DFT results

| compound | case | theory | remark | result |
|---|---|---|---|---|
| the reaction Hf(NH2)Br* → Hf(HBr)(NH)* on Hf/N-terminated HfN(100) | - | harmonic transition-state theory on RPBE//rev-vdW-DF2 | the program warned about an electronic state; probably too high; only an estimate, as no saddle converged | log10 k_fwd (s⁻¹) at 200 °C -13.0; log10 k_fwd (s⁻¹) at 300 °C -8.1; log10 k_fwd (s⁻¹) at 400 °C -4.7 |
| AlHCl2* → AlCl2* + H* on Al/Ir-terminated IrAl(110) | - | harmonic transition-state theory on rev-vdW-DF2 | this method missed its lab check on barriers; a bond is so stretched that an adsorbate may be little more than its pieces | log10 k_fwd (s⁻¹) at 200 °C 11.8; log10 k_fwd (s⁻¹) at 300 °C 12.0; log10 k_fwd (s⁻¹) at 400 °C 12.2 |
| the reaction cyclo[CCH2CCHCHCHCHCH]* → cyclo[CCCH2CCHCHCHCH]* + H* on Si-terminated PtSi(011) (axes b < a < c) | - | harmonic transition-state theory on rev-vdW-DF2 | this method missed its lab check on barriers | log10 k_fwd (s⁻¹) at 200 °C 1.2; log10 k_fwd (s⁻¹) at 300 °C 3.3; log10 k_fwd (s⁻¹) at 400 °C 4.7; log10 of the reverse rate constant in s⁻¹ at 300 °C, per site at unit coverages 6.7 |
| the reaction Al(CH3CH(CH2)CH3)3* + Ta(CH3)3Cl2* → Al(CH3CH(CH2)CH3)3Cl* + Ta(CH3)3Cl* on Al-terminated Al3Ta(110) | - | harmonic transition-state theory on rev-vdW-DF2 | this method missed its lab check on barriers; an adsorbed state has a lower form, perhaps behind a barrier; a lower minimum lies just before the saddle | 200 °C forward rate constant per site at unit coverages, log10(k/s⁻¹) 13.0; 300 °C forward rate constant per site at unit coverages, log10(k/s⁻¹) 13.1; 400 °C forward rate constant per site at unit coverages, log10(k/s⁻¹) 13.1 |
| reaction AlH3(N(CH3)3)* → AlH3* + N(CH3)3* on Al-terminated θ-CuAl2(001) precovered with 8.2 Cl per nm² | surface cell area 1.46 nm² | harmonic transition-state theory on r²SCAN+rVV10//rev-vdW-DF2 | the same calculation in rev-vdW-DF2 missed its lab check on clean surfaces' barriers; the surface itself rearranges; no saddle, and the path may rise further; may be too fast, as any rise to the separated fragments isn't counted | log10 k_fwd (s⁻¹) at 200 °C -1.3; log10 k_fwd (s⁻¹) at 300 °C 1.4; log10 k_fwd (s⁻¹) at 400 °C 3.4 |
| elementary step cyclo[CCH(O)CH2CH2CCHCHCH]* → cyclo[C(O)CCHCHCHCCH2CH2]* + H* on the Rh(211) surface | - | harmonic transition-state theory on r²SCAN+rVV10//rev-vdW-DF2 | the same calculation in rev-vdW-DF2 missed its lab check on barriers; the slab's lower magnetic state isn't used | log10 k_fwd (s⁻¹) at 200 °C 9.4; log10 k_fwd (s⁻¹) at 300 °C 10.2; log10 k_fwd (s⁻¹) at 400 °C 10.7; log10 of the reverse rate constant in s⁻¹ at 300 °C, per site at unit coverages 5.7 |
| the reaction Ru(acac)2(CO)* → Ru(acac)2* + CO* on Al-terminated RuAl(100) | acac: acetylacetonate | harmonic transition-state theory on RPBE//rev-vdW-DF2 | the saddle has no imaginary mode on a rigid slab | log10 k_fwd (s⁻¹) at 200 °C -7.0; log10 k_fwd (s⁻¹) at 300 °C -3.6; log10 k_fwd (s⁻¹) at 400 °C -1.2; log10 of the reverse rate constant in s⁻¹ at 300 °C, per site at unit coverages 2.8 |
| reaction Ti(CH3NCH2)(N(CH3)2)Cl2* → Ti(N(CH3)2)Cl2* + CH3NCH2* on Si-terminated C54-TiSi2(111) | - | harmonic transition-state theory on RPBE//rev-vdW-DF2 | only an estimate, as no saddle converged | log10 k_fwd (s⁻¹) at 200 °C 7.2; log10 k_fwd (s⁻¹) at 300 °C 8.3; log10 k_fwd (s⁻¹) at 400 °C 9.1; log10 of the reverse rate constant in s⁻¹ at 300 °C, per site at unit coverages 0.8 |
| reaction Co(acac)* → Co(CH3C(O)CHC(CH2)O)* + H* on Al/Co-terminated CoAl(110) | acac: acetylacetonate | harmonic transition-state theory on rev-vdW-DF2 | this method missed its lab check on barriers; the program warned about an electronic state | log10 k_fwd (s⁻¹) at 200 °C 5.7; log10 k_fwd (s⁻¹) at 300 °C 7.1; log10 k_fwd (s⁻¹) at 400 °C 8.1; log10 of the reverse rate constant in s⁻¹ at 300 °C, per site at unit coverages 2.8 |
| reaction Pt(MeCp)(CH3)3* → Pt(MeCp)(CH2)(CH3)2* + H* on Pt(111) | - | harmonic transition-state theory on RPBE//rev-vdW-DF2 | the reactant is unbound in this method, so this means little | log10 k_fwd (s⁻¹) at 200 °C 5.5; log10 k_fwd (s⁻¹) at 300 °C 6.8; log10 k_fwd (s⁻¹) at 400 °C 7.7 |
| the reaction CH3* → CH2* + H* on Ir(211) | - | harmonic transition-state theory on optB88-vdW//rev-vdW-DF2 | the same calculation in rev-vdW-DF2 missed its lab check on barriers | log10 k_fwd (s⁻¹) at 200 °C 11.9; log10 k_fwd (s⁻¹) at 300 °C 12.2; log10 k_fwd (s⁻¹) at 400 °C 12.3; log10 of the reverse rate constant in s⁻¹ at 300 °C, per site at unit coverages 7.8 |
| the reaction cyclo[C(CH2CH3)(SiI)CHCHCHCH]* → (EtCp)* + SiI* on Si-terminated CoSi2(111) | - | harmonic transition-state theory on RPBE//rev-vdW-DF2 | - | log10 k_fwd (s⁻¹) at 200 °C 8.6; log10 k_fwd (s⁻¹) at 300 °C 9.6; log10 k_fwd (s⁻¹) at 400 °C 10.4; log10 of the reverse rate constant in s⁻¹ at 300 °C, per site at unit coverages 3.6 |